Simulation summary

r²SCAN with HSE06 band edges predicts that In on top of GaP (110) (remark: this method failed a lab check: a barrier's change between two contacts on one III–V crystal; this method failed a lab check: a barrier's change between two nitrides or other such compounds on Si or Ge) has an electron injection barrier of 1.59 eV and a hole injection barrier of 0.642 eV. Experimentally, In on GaP has a Schottky barrier for holes of 1.04 eV ((110) face, laterally homogeneous, image-force corrected, I/V).